{"compound": "wurtzite BeO", "space_group": "P63mc", "system": "Si substituting for Be, 1 in 24", "method": "hybrid DFT (HSE06)", "remark": "doubtful", "calculated largest spacing between adjacent energy levels near the Fermi level [eV]": 4.403, "experiment": "undoped BeO (P63mc): band gap 10.5 eV (300 K, average over anisotropy)"}
{"compound": "Cs2Pt3S4 (cesium platinum sulfide)", "space_group": "Fmmm, #69", "system": "neutral S vacancy (VS), 36-atom cell", "method": "hybrid DFT (HSE06)", "calculated largest spacing between adjacent energy levels near the Fermi level [eV]": 2.132, "calculated E_gap (HOMO-LUMO) [eV]": 2.132}
{"compound": "YAgW2O8 (yttrium silver tungsten oxide)", "space_group": "C2/m, #12", "method": "hybrid DFT (HSE06)", "calculated largest spacing between adjacent energy levels near the Fermi level [eV]": 4.510, "calculated E_gap (HOMO-LUMO) [eV]": 4.510}
{"compound": "CsCrP2S7", "space_group": "C2, #5", "method": "hybrid DFT (HSE06)", "calculated largest spacing between adjacent energy levels near the Fermi level [eV]": 2.921, "calculated E_gap (HOMO-LUMO) [eV]": 2.921, "highest spin moment of any atom [μB]": 2.943}
{"compound": "ZrSnSe2S2", "space_group": "P-4, #81", "system": "neutral Se antisite on the Sn site (SeSn) (next to 4 Se), 24-atom cell", "method": "PBE0@PBE", "calculated largest spacing between adjacent energy levels near the Fermi level [eV]": 2.115, "calculated E_gap (HOMO-LUMO) [eV]": 2.115}
{"compound": "Mg5NiO6 (magnesium nickel oxide)", "space_group": "C2/m, #12", "method": "hybrid DFT (HSE06)", "calculated largest spacing between adjacent energy levels near the Fermi level [eV]": 5.192, "calculated E_gap (HOMO-LUMO) [eV]": 5.192, "highest spin moment of any atom [μB]": 1.698}
{"compound": "Rb2AuCl (rubidium gold chloride)", "space_group": "R-3m, #166", "system": "neutral Cl vacancy (VCl), 28-atom cell", "method": "DFT (PBEsol)", "remark": "doubtful: the moment doesn't fit the electron count, so bands are partly filled on this k-mesh", "calculated largest spacing between adjacent energy levels near the Fermi level [eV]": 2.155, "calculated E_gap (HOMO-LUMO) [eV]": 0.000}
{"compound": "Nb2O5", "space_group": "P-1", "system": "Ga substituting for Nb, 1 in 8", "method": "r²SCANh", "remark": "doubtful", "calculated largest spacing between adjacent energy levels near the Fermi level [eV]": 1.819, "experiment": "undoped Nb2O5 (phase not stated): band gap 3.48 eV"}
{"compound": "H2InAsO5", "space_group": "P-1", "system": "Pb substituting for In, 1 in 4", "method": "DFT (LDA)", "calculated largest spacing between adjacent energy levels near the Fermi level [eV]": 1.591, "calculated E_gap (HOMO-LUMO) [eV]": 0.000}
{"compound": "MgAg2SiS4", "space_group": "I-42m, #121", "system": "neutral Mg vacancy (VMg), 32-atom cell", "method": "DFT (LDA)", "calculated largest spacing between adjacent energy levels near the Fermi level [eV]": 1.177, "calculated E_gap (HOMO-LUMO) [eV]": 0.000}
{"compound": "TiSi3O8", "space_group": "P2/m, #10", "method": "WC", "calculated largest spacing between adjacent energy levels near the Fermi level [eV]": 1.138, "calculated E_gap (HOMO-LUMO) [eV]": 1.138}
{"compound": "Ca2SnO4 (calcium tin oxide)", "space_group": "Imma, #74", "system": "In dopant on a Sn site (InSn), 1 in 4", "method": "hybrid DFT (HSE06)", "calculated largest spacing between adjacent energy levels near the Fermi level [eV]": 3.275, "calculated E_gap (HOMO-LUMO) [eV]": 0.323, "cell spin magnetic moment [μB]": 1, "highest spin moment of any atom [μB]": 0.271, "experiment": "undoped Ca2SnO4 (Pbam): band gap 5.05 eV"}
{"compound": "HNiOCl", "space_group": "Cm", "system": "Sb substituting for Ni, 1 in 9", "method": "hybrid DFT (HSE06)", "calculated largest spacing between adjacent energy levels near the Fermi level [eV]": 2.956, "calculated E_gap (HOMO-LUMO) [eV]": 0.663, "cell spin magnetic moment [μB]": 15, "highest spin moment of any atom [μB]": 1.719}
{"compound": "Hg2OCl", "space_group": "P-1", "system": "S substituting for O, 1 in 8", "method": "vdW-DF-C09", "calculated largest spacing between adjacent energy levels near the Fermi level [eV]": 1.810, "calculated E_gap (HOMO-LUMO) [eV]": 1.810}
{"compound": "3R beta-CuCNS", "method": "hybrid DFT (HSE06)", "calculated largest spacing between adjacent energy levels near the Fermi level [eV]": 3.558, "calculated E_gap (HOMO-LUMO) [eV]": 3.558, "experiment": "optical gap 3.6 eV (β, p-type, absorption edge at 345 nm, diffuse reflectance)"}
{"compound": "Cd2Hg2STe3", "space_group": "Pmm2", "method": "SCAN0", "calculated largest spacing between adjacent energy levels near the Fermi level [eV]": 1.189, "calculated E_gap (HOMO-LUMO) [eV]": 1.189}
{"compound": "PbSnSSe", "space_group": "Cm, #8", "system": "Te dopant on a Se site (TeSe) (next to 2 Pb and 3 Sn), 1 in 6", "method": "GW (G0W0@r²SCAN)", "calculated largest spacing between adjacent energy levels near the Fermi level [eV]": 1.008, "calculated E_gap (HOMO-LUMO) [eV]": 1.008}
{"compound": "Cs2GeI4", "space_group": "I4/mmm, #139", "system": "neutral I antisite on the Ge site (IGe), 35-atom cell", "method": "DFT (r2SCAN)", "remark": "doubtful: the moment doesn't fit the electron count, so bands are partly filled on this k-mesh", "calculated largest spacing between adjacent energy levels near the Fermi level [eV]": 1.665, "calculated E_gap (HOMO-LUMO) [eV]": 0.000}
{"compound": "B4P2AsSb", "space_group": "Cm, #8", "method": "hybrid DFT (HSE06)", "calculated largest spacing between adjacent energy levels near the Fermi level [eV]": 1.308, "calculated E_gap (HOMO-LUMO) [eV]": 1.308}
{"compound": "LiLa2FeO6 (lithium lanthanum iron oxide)", "space_group": "R-3, #148", "system": "Hf dopant on a La site (HfLa), 1 in 8", "method": "r²SCAN+rVV10", "remark": "not the ground state", "calculated largest spacing between adjacent energy levels near the Fermi level [eV]": 0.995, "calculated E_gap (HOMO-LUMO) [eV]": 0.072}
{"compound": "Hf3ZrS7Se", "space_group": "P3m1, #156", "method": "HSE06+D3(BJ)", "calculated largest spacing between adjacent energy levels near the Fermi level [eV]": 1.225, "calculated E_gap (HOMO-LUMO) [eV]": 1.225}
{"compound": "Ba3Hf2ZrO9 (barium hafnium zirconium oxide)", "space_group": "P-3m1, #164", "system": "N dopant on an O site (NO) (next to 1 Hf and 1 Zr), 1 in 18", "method": "N12-SX", "remark": "doubtful: the run may have ended in a false, metastable or unconverged electronic or spin state", "calculated largest spacing between adjacent energy levels near the Fermi level [eV]": 2.520, "calculated E_gap (HOMO-LUMO) [eV]": 0.000, "highest spin moment of any atom [μB]": 0.618}
{"compound": "Cs2HgSnTe4 (cesium mercury tin telluride)", "space_group": "I-42m, #121", "system": "In dopant on a Hg site (InHg), 1 in 4", "method": "hybrid DFT (HSE06)", "calculated largest spacing between adjacent energy levels near the Fermi level [eV]": 1.252, "calculated E_gap (HOMO-LUMO) [eV]": 0.000}
{"compound": "Mg2In3GaO8 (magnesium indium gallium oxide)", "space_group": "R-3m, #166", "method": "hybrid DFT (HSE06)", "calculated largest spacing between adjacent energy levels near the Fermi level [eV]": 3.659, "calculated E_gap (HOMO-LUMO) [eV]": 3.659}